DFT results

| Formula | Space group | Method | Calculated widest band gap in the vicinity of the Fermi level [eV] | Calculated E_gap (HOMO-LUMO) [eV] |
|---|---|---|---|---|
| scheelite hafnium germanate | - | LDA | 4.182 | 4.182 |
| InAsO4 | I41/amd | HSE06 | 3.747 | 3.747 |